With r²SCAN, we obtain for La on Hf's site next to Y on Zr's site in HfZrO4 [Pc] (polar orthorhombic phase, Hf and Zr in alternate (001) planes, charge 0) (remark: such values missed their lab check) an O 1s XPS binding energy shift from the pristine host (initial-state approximation, one atom 1.3 Å away from the defect center) of -0.44 eV, an O 1s XPS binding energy shift from the pristine host (initial-state approximation, one atom 1.6 Å away from the defect center) of 0.09 eV, an O 1s XPS binding energy shift from the pristine host (initial-state approximation, one atom 2.5 Å away from the defect center) of -0.32 eV, an O 1s XPS binding energy shift from the pristine host (initial-state approximation, one atom 2.8 Å away from the defect center) of -0.28 eV, an O 1s XPS binding energy shift from the pristine host (initial-state approximation, one atom 2.9 Å away from the defect center) of -0.15 eV and an O 1s XPS binding energy shift from the pristine host (initial-state approximation, one atom 3.0 Å away from the defect center) of -0.22 eV. Calculations on an ordered monolayer of the thiol C6HF5S (R-SH → RS* + ½ H2, R = pentafluorophenyl) on uncoated RuAl(110) substrate with BEEF-vdW on rev-vdW-DF2 geometries (remark: this kind of calculation missed its lab check; r2SCAN+rVV10's magnetism here may be an artefact; at one density or more, a packing with broken molecules is lower, so the layer may not last) yield a coverage Γ of lowest E per molecule (tested at 2.66, 3.19 and 3.99) of 2.66 molecules/nm². Calculations on Al_C in 4H-SiC (4H, hexagonal C site, q=+4, 1 unpaired e⁻, Al in a vacancy–interstitial-like position, 1·10²⁰ defects per cm³, free-carrier scattering neglected) with r2SCAN + T-matrix and Boltzmann transport (remark: this method missed its lab check on dopants that give free carriers; the defect's scattering is probably a little low; leaves out scattering by the defect's spin or reorientation; rough, as its electronic state depends on the k-points) yield an average phonon-defect scattering rate at 2 THz of 2.1 ns⁻¹, an average phonon-defect scattering rate at 3 THz of 16 ns⁻¹, an average phonon-defect scattering rate at 4 THz of 100 ns⁻¹, an average phonon-defect scattering rate at 6 THz of 320 ns⁻¹, an average phonon-defect scattering rate at 8 THz of 200 ns⁻¹ and an average phonon-defect scattering rate at 12 THz of 210 ns⁻¹. With TASK, we obtain for N substituting for O near the a-Al2O3/a-In3GaZn2O8 interface (d = 0.1 Å from interface 1 into a-In3GaZn2O8, first shell 1 Al / 1 Ga / 1 In) (remark: one site in one model; a metastable level in HSE06; the glass itself may hold the carrier; not converged with the cell's size; the same calculation in HSE06 missed its lab check) a (+1/0) charge transition level above the VBM of amorphous In3GaZn2O8 of 0.40 eV. With PBEsol on HSE06 geometries, we obtain for Mn_Al in wurtzite AlN [P6_3mc] (+1 charge state, S = 3/2, symmetry close to Cs) a total net spin on aluminum atoms of 0.13 electrons, a total net spin on manganese atoms of 2.66 electrons and a total net spin on nitrogen atoms of 0.21 electrons. With r2SCAN+rVV10, we obtain for a single Ta adatom on Au(111) under 3% of biaxial tension (remark: this method missed its lab check on metal adatoms; a lower site may have been missed; the adatom is metastable, as it's lower once it enters or rearranges the surface) an adatom adsorption energy, E_ads = E(slab+atom) − E(slab) − E(atom) of -4.918 eV. With r2SCAN+rVV10, we obtain for the etch step (*NH)(*O)SiF2 + HCl(g) → (*NH)SiClF2 + *OH (HCl breaking the Si-O back bond; once the site has reacted with 1 HF) on amorphous Si2N2O with 1.7 NH2, 3.4 OH and 3.4 NH per nm² (at the Si that starts bonded to F at 1.58, F at 1.60, O at 1.62 and N at 1.68 Å, whose 1.62 Å bond breaks, 1.18 nm² cell) (remark: this method missed its lab check on barriers; a higher saddle may lie on the way; a proton is already shared or passed in the adsorbed state; its edge-sharing tetrahedra may be unusually reactive; one patch of a glass that a learned potential made; one site of one small amorphous model; the saddle covers only a later part of the step; the surface is metastable, as it has a lower form) an activation barrier relative to the adsorbed reactants of 1.97 eV. Calculations on a Zn atom (bonded to 4 O; 3.65 Å from the defect) at interstitial H (charge -1; as a hydroxyl; nearest metals Ga at 2.4 Å, Zn at 2.4 Å, Zn at 2.5 Å, Ga at 3.0 Å and Ga at 3.4 Å) in amorphous Ga-Zn-O with Ga:Zn = 2:1 with r²SCAN (remark: not checked against measurements; a learned potential made the glass; metals trap two of the electrons; includes a lasting rearrangement of the glass; without the cell's charged background, about 0.2 eV higher per unit of positive charge; with the core hole its sign may differ) yield an initial-state Zn 1s core-level binding energy shift relative to the Zn average in the defect-free film of -0.45 eV and a Zn 1s BE shift (initial state only, same atom, defective minus pristine) of -0.04 eV. Calculations on the reaction 1/2 Br2(g) → Br(surface) on initially bare W(110), after adsorbing 10.6 Br per nm² (0.85 nm² cell) with RPBE//r2SCAN+rVV10 (remark: r2SCAN+rVV10 missed its lab check) yield a mean energy of reaction for building up this coverage from zero of -1.31 eV and an incremental reaction energy, averaged from 7.1 per nm² up to this coverage of -0.16 eV. With r²SCAN, we obtain for an In atom (with a share of the trapped electrons; neighbours O at 2.15, 2.21, 2.34 and 2.45 Å; nearest metal Ga at 3.07 Å; 3.48 Å from the defect) at an O vacancy holding one H (charge -1; as H on metal; the missing O was bonded to 2 In and 1 Ga; nearest metals Ga at 1.8 Å, In at 2.0 Å, In at 2.4 Å, In at 3.4 Å and In at 3.5 Å) in amorphous In-Ga-O with In:Ga = 2:1 (remark: such values missed their lab check, which had only other elements; a learned potential made the glass; it may ionize in a larger cell; metals trap two of the electrons, and in HSE06 such forms are almost never as stable as charge +1; includes a lasting rearrangement of the glass) a nuclear quadrupole interaction constant C_Q(¹¹⁵In) of 251 MHz and an asymmetry parameter η of the electric field gradient tensor of 0.54. With r²SCAN, we obtain for an O atom (bonded to 3 In and 1 Zn; 3.23 Å from the defect) at an O vacancy holding one H (charge -1; as H on metal; the missing O was bonded to 4 In; nearest metals In at 2.0 Å, In at 2.5 Å, In at 2.5 Å, Ga at 2.7 Å and In at 3.2 Å) in amorphous indium gallium zinc oxide with an atomic ratio of In:Ga:Zn = 10:1:1 (remark: such values missed their lab check; a learned potential made the glass; it may ionize in a larger cell; metals trap two of the electrons, and in HSE06 such forms are almost never as stable as charge +1; includes a lasting rearrangement of the glass) a ¹⁷O quadrupolar coupling constant C_Q of 3.10 MHz and an asymmetry parameter η of the electric field gradient tensor of 0.68. With HSE06 ΔSCF on r2SCAN geometries, we obtain for an O atom (neighbours Zn at 1.96 Å (which has 4 O), Zn at 1.99 Å (3 O), Zn at 2.06 Å (4 O), Zn at 2.10 Å (5 O); 2.49 Å from the defect) at an O vacancy (charge 0; the missing O was bonded to 1 Ga and 2 Zn; nearest metals Zn at 1.6 Å, Zn at 1.6 Å, Ga at 1.6 Å, Zn at 3.2 Å and Zn at 3.4 Å) in amorphous Ga-Zn-O with Ga:Zn = 1:5 (remark: not checked against measurements; a learned potential made the glass) an E_B(O 1s) − ⟨E_B(O 1s, defect-free film)⟩ of -0.42 eV. Calculations on a Ga atom (bonded to 4 O at 1.81 to 1.86 Å) in amorphous indium gallium zinc oxide with an atomic ratio of In:Ga:Zn = 1:1:2 (defect-free quenched configuration #7) with r²SCAN (remark: such values missed their lab check; a learned potential made the glass) yield a ⁷¹Ga C_Q of 9.7 MHz and an asymmetry parameter η of the electric field gradient tensor of 0.88. With ωB97M-V/SMD//B3LYP-D4, we obtain for the Ge–O cleavage reaction GeF3–OSi(OH)3 + HF + H3O⁺ in water (germanium silicate cluster model) (3 extra explicit H2O, [preassociated etchant] = 1 M, associative mechanism) (remark: this method missed its lab check) a gas-phase electronic contribution to ΔG‡ at 25 °C of 121.9 kJ/mol, a continuum solvation contribution to ΔG‡ at 25 °C of -79.9 kJ/mol, a zero-point vibrational energy (ZPVE) contribution to the Gibbs energy of activation at 25 °C of -2.3 kJ/mol, a finite-temperature enthalpy correction to the Gibbs free energy barrier (without ZPVE) at 25 °C of -0.7 kJ/mol and an entropy term (-TΔS) of the free energy barrier at 25 °C of -0.9 kJ/mol. Calculations on diffusion of interstitial In in N3 Ta4 [I4/mmm] (defect rock salt, vacancies ordered) with optB86b-vdW on r2SCAN geometries (remark: not checked against measurements) yield a barrier to migration parallel to the (001) plane of 3.44 eV, an upper bound on the 3D migration barrier of 3.78 eV and a dissolution energy of In at the rate-limiting saddle point (reference: bulk indium) of 11.87 eV. Calculations on Pca2₁ Hf0.75Zr0.25O2 with 6.25% La on cation sites, compensated by vacancies on 1.56% of O sites (zero pressure, single Hf23Zr7La2O63 SQS realization, uniform (no nucleation or domain walls) switching via Pbcm with through-plane O displacement past the cations) with r²SCAN (remark: the same calculation in r2SCAN+rVV10 missed its lab check; real films switch at far lower fields) yield an E_c,int from the path's maximum slope, forward direction of 17.9 MV/cm and an E_c (intrinsic, max. path slope, backward) of 17.5 MV/cm. With r2SCAN+rVV10//rev-vdW-DF2, we obtain for CH2 adsorbed on the (0001) surface of ruthenium precovered with 0.6 p-cymene per nm² (1.59 nm² cell, cymene: p-cymene) (remark: the same calculation in rev-vdW-DF2 missed its lab check on clean surfaces; the clean surface's cell may differ in width) a weakening of adsorption relative to the clean surface (positive if weaker) of 0.08 eV. With CCSD(T)//ωB97X-D3(BJ), we obtain for gas-phase Sn(OH)(N,N'-dimethylacetamidinato) → Sn(OH) + N,N'-dimethylacetamidinato (Me-amd: N,N'-dimethylacetamidinato) (remark: not checked against measurements) a bond dissociation energy at 0 K of 3.59 eV. With HSE06, we obtain for Sn_Mg in ordered Mg0.125Zn0.875Se [F-43m] (chemically ordered alloy) a ZPL energy for hole capture by the +1 charge state of 1.43 eV, a Franck–Condon relaxation energy on hole trapping by the +1 charge state of 0.54 eV, an average phonon energy ⟨ħω⟩ for hole trapping at a defect of charge +1 of 22 meV, a lower bound on the Huang–Rhys factor S for hole capture in charge state +1 of 24.3, a classical activation barrier to radiationless hole capture at a centre of charge +1 of 0.37 eV and a PL peak position for radiative hole capture by the +1 charge state of 0.89 eV. Calculations on an O atom (neighbours Ga at 1.94 Å (which has 3 O), Zn at 1.99 Å (4 O), In at 2.12 Å (5 O), In at 2.38 Å (4 O); 2.15 Å from the defect) at an O vacancy holding one H (charge -1; as H on metal; the missing O was bonded to 2 In and 1 Ga; nearest metals In at 1.6 Å, Ga at 2.4 Å, In at 2.4 Å, Ga at 2.8 Å and Zn at 3.1 Å) in amorphous In-Ga-Zn oxide (In:Ga:Zn = 2:3:1) with LAK ΔSCF on r2SCAN geometries (remark: not checked against measurements; a learned potential made the glass; metals trap two of the electrons, and in HSE06 such forms are almost never as stable as charge +1; without the cell's charged background, about 0.2 eV higher per unit of positive charge) yield an E_B(O 1s) − ⟨E_B(O 1s, defect-free film)⟩ of 0.01 eV. With r²SCAN, we obtain for Zn2SnO4 (P4122) with Sb on 6.25% of the Sn sites (7.7×10²⁰ cm⁻³) (periodic array of neutral dopants, at the undoped r2SCAN lattice, no spin-orbit coupling) (remark: not checked against measurements) a doping-induced shift of the lowest sublevel of the split valence band edge of -0.238 eV, a spectral weight (SW) of the lowest of the levels split from the top of the valence band of 9 %, an energy shift upon doping of the second-lowest component of the split valence band maximum of -0.010 eV and a spectral weight w of the second-lowest-lying state split from the VB edge of 90 %. Calculations on Ta_Ga in monoclinic Ga2O3 (charge +1, spin 1/2, on the Ga site with 6 O at a mean 2.00 Å, about Cs symmetry, nucleus: Ta with 6 O at 1.97 to 2.14 Å, part of the defect and with the most spin) with r2SCAN on HSE06 geometries (remark: sensitive to the k-mesh) yield a net spin within the atom's Voronoi cell of 0.672 electrons. With rev-vdW-DF2, we obtain for the band of the scissor of AsH2 bonded to Si (one mode per cell) at the reacting site after the step AsH3(g) → AsH2* + H* (at the two atoms of one dimer (bare Si and bare Si)) on clean Si0.25Ge0.75(001)-2×1 (2.5 nm² cell) (remark: not checked against measurements; the product may have lower forms) an infrared intensity per cell for polarization perpendicular to the surface of 0.5 km/mol. Calculations on gaseous CNMe (name: methyl isocyanide) with binary-encounter-Bethe (BEB) theory on G0W0 levels//ωB97X-D3(BJ) (remark: not checked against measurements) yield a total electron ionization cross section at 100 eV of 6.15 Å², a total electron ionization cross section at 200 eV of 4.99 Å², a total electron ionization cross section at 500 eV of 2.97 Å² and a total electron ionization cross section at 1000 eV of 1.81 Å².